Computed values

With ωB97M-V//PBE0-D3(BJ), we obtain for the gas-phase reaction Rh(thd)3 + H2 → RhH(thd)2 + Hthd (thd: 2,2,6,6-tetramethyl-3,5-heptanedionato) (remark: not checked against measurements; oxidative addition wasn't searched) a single-step enthalpy barrier at 298 K from separated reactants of 154.8 kJ/mol, a single-step Gibbs energy of the transition state relative to separated reactants at 298 K and 1 bar of 184 kJ/mol, a single-step Gibbs energy of the transition state relative to separated reactants at 500 K and 1 bar of 205 kJ/mol and a single-step Gibbs energy of the transition state relative to separated reactants at 700 K and 1 bar of 226 kJ/mol. With ωB97M-V//ωB97X-D3(BJ), we obtain for gaseous CBrI3 (name: bromotriiodomethane) an I 5p contribution to the orbital occupied by the extra electron at the optimized anion geometry of 55 %, a C 2s contribution to the orbital occupied by the extra electron at the optimized anion geometry of 18 %, a C 2p contribution to the orbital occupied by the extra electron at the optimized anion geometry of 16 %, a Br 4p contribution to the orbital occupied by the extra electron at the optimized anion geometry of 6 % and a root-mean-square radius of the excess electron's orbital at the optimized anion geometry of 2.4 Å. Calculations on the reaction Al(HCOO)* + F* + HCOOH(g) → Al(HCOO)2* + HF(g) at the added Al atom (originally bonded to 5 F) on α-AlF3(01-12) + 1 AlF3 (surface area of 1.92 nm² per cell) with RPBE//r2SCAN+rVV10 (remark: not checked against measurements; a state may be metastable) yield a reaction energy of the ligand uptake step of -0.41 eV. Calculations on a Zn atom (bonded to 4 O; to 5 O without the defect; 2.34 Å from the defect) at interstitial H (charge +1; as a hydroxyl; nearest metals Zn at 2.3 Å, Zn at 2.3 Å, Zn at 2.6 Å, Zn at 2.6 Å and In at 2.8 Å) in amorphous InGaZnO4 with DFT (r2SCAN) (remark: not checked against measurements; a learned potential made the glass; without the cell's charged background, about 0.2 eV higher per unit of positive charge; with the core hole its sign may differ) yield an initial-state Zn 1s core-level shift (CLS) from the mean Zn binding energy in the defect-free film of 0.38 eV and an initial-state zinc 1s core-electron binding energy minus that of the same atom without the defect of 0.12 eV. With r2SCAN-D4//ωB97X-D3(BJ), we obtain for gaseous GaCl3(thf) (name: trichloro(tetrahydrofuran)gallium) (remark: not checked against measurements) a vertical IP of 10.00 eV, an IE_ad of 9.75 eV, an EA_ad (anion is a loosely bound fragment complex) of 1.13 eV and an anion VDE (anion is a weakly bound complex of fragments) of 3.49 eV. With harmonic transition-state theory on optB88-vdW//rev-vdW-DF2, we obtain for the surface reaction RhH(CO)_ads → Rh(CO)_ads + H_ads on single-crystal Rh(111) (remark: the same calculation in rev-vdW-DF2 missed its lab check on barriers) a log10 k_fwd (s⁻¹) at 200 °C of 11.7, a log10 k_fwd (s⁻¹) at 300 °C of 12.1, a log10 k_fwd (s⁻¹) at 400 °C of 12.4 and a base-10 logarithm of the per-site reverse rate constant in s⁻¹ at 300 °C and unit coverages of 11.5. With LAK on r2SCAN geometries, we obtain for an In atom (bonded to 6 O; 3.07 Å from the defect) at interstitial H (charge +1; as a hydroxyl; nearest metals Zn at 2.4 Å, Zn at 2.6 Å, In at 2.6 Å, In at 2.8 Å and In at 3.0 Å) in amorphous In-Zn oxide (In:Zn = 1:1) (remark: such values missed their lab check, which had only other elements; a learned potential made the glass) a nuclear quadrupole interaction constant C_Q(¹¹⁵In) of -222 MHz. With ωB97M-V/SMD//B3LYP-D4, we obtain for the fourth transition state in the aqueous cleavage of the Si-N bond of SiF3-N(SiH3)2 (a cluster model of silicon nitride) by water (helped by H2PO4⁻) (3 further explicit waters, etchant at 1 mol/L, associative path; at this point: H transfer) a Wiberg bond index (WBI) for the Si-N bond to the departing group of 0.59, an IAO-derived charge of the silicon center of 1.97 e and a net atomic charge of the leaving N from IAO population analysis of -1.21 e. Calculations on the aqueous oxidation of the Si-Ge bond of Si(GeH3)(OH)2-GeH3 (a cluster model of SiGe) by H2O2 (3 further explicit waters, etchant at 1 mol/L, multistep oxidation) with LC-ωPBE-D3(BJ)/SMD//B3LYP-D4 (remark: this method missed its lab check; the change with temperature is unreliable; ωB97M-V's barriers for Ge and SiGe are far above those from measured etch rates) yield a common logarithm of the transition-state theory (TST) rate per bond per second in 1 molar etchant at 80 °C of -6.9. Calculations on a random distribution of Al on the Rh sublattice of RhAl (rhodium aluminide) (#221) (12% of Rh sites, equivalent to 6.1 per 100 total lattice sites) with DFT (PBEsol) yield a g(E_F), electronic density of states per atom at the Fermi level of 0.39 states/(eV atom). Calculations on Sb incorporated on the B sublattice in zinc-blende boron phosphide (#216) (BTE-RTA at 300 K, neutral defect density of 1e20 cm^-3) with PBEsol (partly with r2SCAN force constants) + T-matrix and Boltzmann transport (remark: the same calculation in r2SCAN missed its lab check; rough, as its electronic state depends on the k-points) yield a frequency below which phonons contribute 50% of κ_L of 5.5 THz and a mean free path below which phonons carry 50% of the heat of 110 nm. Calculations on the neon–manganese neutral-atom pair in isolation (lowest state found, E(AB) − E(A) − E(B)) with scalar-relativistic r2SCAN (remark: not checked against measurements) yield an interatomic potential at 2.6 Å of 0.195 eV, an interatomic potential at 2.8 Å of 0.121 eV, an interatomic potential at 3 Å of 0.072 eV and an interatomic potential at 3.25 Å of 0.033 eV. Calculations on the gas-phase dissociative ionization e⁻ + InMe(NH3) → InMe + NH3⁺ + 2 e⁻ with r2SCAN-D4//ωB97X-D3(BJ) (remark: not checked against measurements) yield a 0 K thermochemical threshold energy of 10.30 eV. Calculations on one Ti atom on free-standing single-layer 1H-MoS2 with 2 S vacancies at nearest separation across the two faces, at +2% (tensile) biaxial strain with RPBE on r2SCAN+rVV10 geometries (remark: not checked against measurements) yield an activation energy for penetration of the sheet from the site where it lands of 2.87 eV. Calculations on Os incorporated on the Hf sublattice in monoclinic hafnium oxide (μ_tot(q = +3) = 1 μB, μ_tot(q = +2) = 2 μB) with hybrid DFT (HSE06) (remark: the host itself traps this carrier about as well) yield a (3+/2+) triple donor level above the valence band of 0.45 eV and a (3+/2+) triple donor level below the conduction band of 5.27 eV. With B3LYP-D4/C-PCM with no outer waters, we obtain for aqueous [Cr(HO2)(H2O)5]²⁺ (octahedral, quartet, ligand bound by 1 O, protonated at O; ligand, in any protonation state: peroxide) a d(O–H) of the most positively charged hydrogen of 0.973 Å, a zero-point energy of 377.6 kJ/mol and a CN_Cr of 6. Calculations on O in an interstitial position adjacent to substitutional Al in diamond cubic silicon (#227) (charge -1, C1 but nearly Cs symmetry, local vibrational mode: the highest of 2, an asymmetric Si-O-Al stretch) with DFT (r2SCAN) yield a Δω_harm (¹⁶O → ¹⁸O at the defect O) of -50.4 cm⁻¹ and a harmonic frequency shift on substituting ³⁰Si for ²⁸Si at a neighboring site 1.59 Å from the defect O atom of -6.1 cm⁻¹. Calculations on magnesium-doped wurtzite ZnO (50% of cation sites) with dopants only in alternate basal planes (variable-cell relaxation to zero stress, Zn24Mg24O48 supercell) with DFT-LDA (remark: the same calculation in HSE06 missed its lab check) yield a computed E_g (counting any defect levels) of 1.84 eV. Calculations on ZrO2 with the monoclinic P21/c structure, Dy acceptors on 6.25% of the cation sublattice, O-site vacancies (1.56%) providing charge compensation (zero stress, one Zr30Dy2O63 special quasirandom structure (SQS)) with DFT (r2SCAN) yield a mean static dielectric constant at fixed strain of 19.8, a minimum principal value of the static relative permittivity tensor at fixed strain of 16.8, an intermediate principal low-frequency dielectric constant at constant strain, ionic plus electronic of 20.4 and a maximum principal value of the clamped static dielectric tensor (constant strain) of 22.1. With r2SCAN+rVV10, we obtain for a free-standing (100) film of 5 cation layers cut from body-centred tetragonal (P42/mnm) GaN (hkl relative to a 5.5 Å × 5.5 Å × 3.2 Å cell, unpassivated) (remark: not checked against measurements; the k-mesh can miss a band edge) a mean ionization potential (IP) of the top and bottom surfaces of 5.83 eV, an E_vac − E_CBM averaged over both faces of 3.59 eV and a computed E_g (counting any surface states) of 2.24 eV. With DFT (PBEsol), we obtain for ZrOsGe (#189) (r²SCAN geometry) an average Fermi velocity of 4.97 ×10⁵ m/s. With DFT (r2SCAN), we obtain for a hydroxyl's H at interstitial H (charge -1; with two electrons trapped on metals) in amorphous oxide with a metal composition of In:Ga:Zn = 10:1:1 (remark: such values missed their lab check, which had only other elements; a learned potential made the glass; most sites may ionize in a larger cell; some sites aren't minima in HSE06; most sites include a lasting rearrangement of the glass; most sites are probably less stable than at charge +1) an absolute ²H quadrupole coupling constant C_Q, averaged over 17 sites of 0.247 MHz, a minimum magnitude of the ²H quadrupolar coupling constant C_Q over 17 sites of 0.172 MHz, a magnitude of the ²H NQCC C_Q, highest of 17 sites of 0.290 MHz, a 1σ width of the distribution of ²H quadrupolar coupling (C_Q) magnitudes over 17 sites of 0.034 MHz, a size of the quadrupole coupling C_Q of ²H (mean over the 4 sites where its O is bonded to 2 In) of 0.215 MHz and an average absolute value of C_Q(²H) across the 3 O–H sites whose O has 2 In and 1 Zn bonded neighbors of 0.253 MHz. With B3LYP-D4/C-PCM, we obtain for the aqueous cleavage of the Ti-N bond of Ti(OOH)(OH)2-NHTi(OH)3 (a cluster model of titanium nitride in peroxide) by F⁻ (3 further explicit waters, etchant at 1 mol/L, a path on which the metal first binds the new group) (remark: this method missed its lab check; the metal has fewer neighbors than in many solids, so may react far more easily than its film; the metal may hold too few waters; ωB97M-V's barriers on metals are below measured ones; forms with a further bridge, which can be much lower, were left out) an increase in Gibbs energy at 25 °C across the pair of points setting the barrier in ωB97M-V of 24.3 kJ/mol. With LC-ωPBE-D3(BJ)/SMD//B3LYP-D4 with no outer waters, we obtain for the aqueous conversion of C6H7O7⁻ (singlet, protonated at alcohol O and carboxyl O ×2) to C6H7O7⁻ (singlet, closed by a hydrogen bond from an acidic OH to another of its oxygens, protonated at alcohol O and carboxyl O ×2) (ligand, in any protonation state: citrate) (remark: not checked against measurements) a ΔG°(25 °C) of -22.3 kJ/mol. With RPBE//rev-vdW-DF2, we obtain for the reaction IrCl(CO)3(g) + 3/2 HCHO(g) → Ir(s) + 9/2 CO(g) + H2(g) + HCl(g) (remark: this method missed its lab check, putting depositions too far uphill) a ΔE_rxn (electronic) of 2.56 eV, a Δ_rG at 200 °C, p_i = 1 bar for every gas of -0.37 eV, a Δ_rG at 300 °C, p_i = 1 bar for every gas of -0.89 eV and a Δ_rG at 400 °C, p_i = 1 bar for every gas of -1.42 eV. With RPBE ΔSCF on r2SCAN+rVV10 geometries, we obtain for a C atom (bonded to 2 H and 2 C; one of 2 alike) of intact adsorbed (benzene)(1,3-cyclohexadiene)ruthenium on Mo(110) with half a monolayer of O adsorbed at three-fold hollows in a (2×1) pattern (areal coverage of 0.89 per square nanometer) (remark: not checked against measurements; partly dissociated, with a bond stretched by over 18%; at best metastable, as a reacted form is lower; the hole is probably overscreened in this small cell; a charge-transfer final state, so the main line may lie higher) a core-level C 1s binding-energy shift (relative to C bonded to 2 H and 2 C in gaseous Ru(C6H6)(chd), after adding the adsorbate-free surface's work function) of 0.22 eV. With r2SCAN+rVV10, we obtain for a Pca2_1 HfO2 (100) slab in vacuum (6 cation layers) (polar axis c, 1×2 cell, bare, doped with 1 Al for Hf and 1 interstitial H per 51 Å² cell, dopants in the second cation layer) (remark: not checked against measurements; includes a lasting rearrangement of the host) a ⟨ECoN⟩ of Al of 6.0, an avg. bond length (Al) of 1.912 Å, an average Bader effective charge of Al of 2.52 e, a minimum Al–H distance of 2.33 Å and a change in bond vectors far from the dopant atoms (mean) of 0.02 Å. With DFT (r2SCAN), we obtain for off-center B on the Ni site in Ni2Si (dinickel silicide) (#62) (4c Ni position, closest atom Si at 2.32 Å) (remark: not checked against measurements) a defect formation energy relative to the lowest-energy B site at the Ni-rich limit where a native defect becomes spontaneous of 3.02 eV, a defect formation energy relative to the lowest-energy B site at the Si-rich limit where a native defect becomes spontaneous of 0.04 eV and a defect formation energy relative to the lowest-energy B site, with chemical potentials halfway between their extremes of 1.35 eV. Calculations on the gas-phase dissociation SiFClBr⁺ → SiFCl⁺ + Br with ωB97M-V//ωB97X-D3(BJ) (remark: not checked against measurements) yield a ΔE of dissociation at 0 K of 4.02 eV. Calculations on interstitial B in GaAl7N8 (Cm) (an ordered alloy) with hybrid DFT (HSE06) yield a shortest B–N bond length, q = +3 of 1.48 Å, a shortest B–N bond length, q = +2 of 1.58 Å, a shortest B–N bond length, q = +1 of 1.66 Å, a shortest B–N bond length, q = 0 of 1.33 Å and a shortest B–N bond length, q = -1 of 1.39 Å. In experiments on AgIn2 (I4/mcm), a = 6.883, c = 5.615 Å (CuAl2 type). With DFT (PBEsol), we obtain for φ-AgIn2 (#140) a cell length a of 6.8361 Å and a c-axis lattice parameter of 5.5828 Å. Calculations on the reaction Ru(tmm)(CO)3* → Ru(CH2C(CH)CH2)(CO)3* + H* on Ru(0001) precovered with 10.1 O per nm² (1.59 nm² cell, tmm: trimethylenemethane) with RPBE//rev-vdW-DF2 (remark: the reactant is unbound in this method, so this means little) yield an E_TS − E_IS, with the adsorbed reactant as initial state of 1.17 eV.